{"formula": "atomic Cl adsorbed on Rh(111) precovered with 9.9 O per nm²", "case": "1.01 nm² cell", "xc": "rev-vdW-DF2", "remark": "the layer rearranges into a higher form than its reference, and a lower one may exist; the search may have missed a lower arrangement of the layer", "nearest surface Rh distance from adsorbate Cl [Å]": 2.27}